Calculated properties

Q: What does DFT-r2SCAN give for WBi2YO8 (Cmmm)?
A: The n(Y 4d) per atom summed over filled states is 1.1, the band center ε_4d − E_F of occupied Y states is -3.70 eV, the n(Bi 6s) per atom summed over filled states is 1.6, the band center ε_6s − E_F of occupied Bi states is -8.46 eV, the n(Bi 6p) per atom summed over filled states is 1.2 and the band center ε_6p − E_F of occupied Bi states is -4.73 eV.

Q: What does DFT-r2SCAN give for SnAu4Mg3 (Im-3m)?
A: The perceptual lightness L* is 93, the CIE 1976 a* coordinate is 2, the yellowness (b*) is -1 and the chroma C* is 2.

Task: estimate the DFT-r2SCAN result for Mg2AgZn16 (R3m).
Answer: maximum ρλ over the transport axes 14.5 ×10⁻¹⁶ Ω m²

Q: What does DFT-r2SCAN give for AgMg3Sc2 (Pmm2)?
A: The g(E_F) is 0.83 per eV per atom.

Task: estimate the DFT-r2SCAN result for Al2BaSi2 (Pnma).
Answer: C11 94.5 GPa, C12 39.5 GPa, C13 35.6 GPa, C22 121 GPa, C23 31.4 GPa and C33 135 GPa

Task: estimate the DFT-r2SCAN result for Sn3Cu2Y2 (Cmcm).
Answer: n(Y 4d) per atom summed over filled states 2.2, band center ε_4d − E_F of occupied Y states -2.55 eV, n(Cu 3d) per atom summed over filled states 9.7, band center ε_3d − E_F of occupied Cu states -3.56 eV, n(Sn 5s) per atom summed over filled states 1.4 and band center ε_5s − E_F of occupied Sn states -8.10 eV

Task: estimate the DFT-r2SCAN result for HfGa12 (Im-3).
Answer: optical dielectric constant (real part, 633 nm) -37 and imaginary part of the dielectric constant at a wavelength of 633 nm 39

Task: estimate the DFT-r2SCAN result for ScTh2B6C3 (P6/mmm).
Answer: imaginary part of the dielectric constant due to interband transitions at 0.5 eV 30, imaginary part of the dielectric constant due to interband transitions at 0.75 eV 28, imaginary part of the dielectric constant due to interband transitions at 1 eV 25, imaginary part of the dielectric constant due to interband transitions at 1.25 eV 19, imaginary part of the dielectric constant due to interband transitions at 1.5 eV 14 and imaginary part of the dielectric constant due to interband transitions at 2 eV 11

Task: estimate the DFT-r2SCAN result for Pd3Hf2Mg (P4/mmm).
Answer: ħω_p 5.04 eV, v_F,rms 5.10 ×10⁵ m/s, ρ_0 × λ 10.9 ×10⁻¹⁶ Ω m², minimum unscreened plasma frequency 3.86 eV, max. plasma freq. 5.54 eV and resistivity scaling figure of merit ρλ for the best axis 9.25 ×10⁻¹⁶ Ω m²

Task: estimate the DFT-HSE06 result for MoTaS4 (Cm).
Answer: size of the largest magnetic moment inside any molybdenum atomic sphere 0.40 Bohr magnetons

Task: estimate the DFT-r2SCAN result for Ag2HP3O9 (P-1).
Answer: mean atomic volume 12.2 Å³ per atom

Task: estimate the DFT-r2SCAN result for Cu3BaO4 (Cmmm).
Answer: bulk-to-shear modulus ratio 2.17, longitudinal elastic wave velocity (v_l) 5.11 km/s, S-wave velocity V_S 2.73 km/s, mean sound speed 3.05 km/s, θ_Debye 368 K and minimum lattice thermal conductivity κ_min 0.97 W/m·K

Task: estimate the DFT-r2SCAN result for Rb2AuF6 (C2/m).
Answer: ΔE_f -2.07 eV/atom

Task: estimate the r²SCAN+rVV10 result for GaY4GeTe2 (P2/m).
Answer: mean atomic volume 27.4 Å³ per atom

Task: estimate the DFT-r2SCAN result for Ga12InZn6 (R-3m).
Answer: n(Zn 3d) per atom summed over filled states 9.9, band center ε_3d − E_F of occupied Zn states -7.84 eV, n(In 5s) per atom summed over filled states 1.1, band center ε_5s − E_F of occupied In states -5.12 eV, n(In 5p) per atom summed over filled states 1.6 and band center ε_5p − E_F of occupied In states -3.96 eV

Task: estimate the DFT-r2SCAN result for Al3AuIr2Zr3 (P-62m).
Answer: shortest Au–Al distance 2.63 Å, shortest Ir–Al distance 2.68 Å and shortest Zr–Ir distance 2.82 Å